Computed values

DFT-PBEsol run on NiSi (Pnma), randomly distributed substitutional V on Ni sites, 12.0 per 100 lattice sites, or 24% of the Ni sites, begun with parallel moments (remark: a cell changed shape, which a film might not allow) finished: typical V–V NN distance = 2.60 Å, typical interatomic distance from vanadium to the closest nickel atom = 2.69 Å, typical interatomic distance from vanadium to the closest silicon atom = 2.38 Å, typical Ni–Ni NN distance = 2.68 Å, typical interatomic distance from nickel to the closest silicon atom = 2.29 Å, typical Si–Si NN distance = 2.55 Å